First-principles data

Within PBEsol on r2SCAN+rVV10 geometries, a Pbcn Hf$_{0.5}$Zr$_{0.5}$O$_2$ (001) slab in vacuum (4 cation layers) (5.0 x 5.7 x 5.2 Å reference cell for hkl, interleaved Hf and Zr planes, uncovered surfaces) (remark: not checked against measurements) is found to have a surface formation energy (mean of both faces) of 1.58 J/m^2, an energy measured from that of the bulk P21/c monoclinic structure of 842.0 meV per cation, an energy of the parent bulk crystal relative to the bulk monoclinic (P21/c) phase of 146.6 meV per cation and an abs(E$_{vac}$(top face) − E$_{vac}$(bottom face)) of 0.00 eV.
cyclo[C(C(C)(CH$_3$))CHCHC(CO)CHCH](ads) + O(ads) → cyclo[C(C(C)(CH$_2$))CHCHC(CO)CHCH](ads) + OH(ads) on Ru(10$\bar{1}$1) was studied in optB88-vdW//rev-vdW-DF2 (remark: the same calculation in rev-vdW-DF2 missed its lab check), where its ΔE‡ from the separately adsorbed reactants equals 1.27 eV.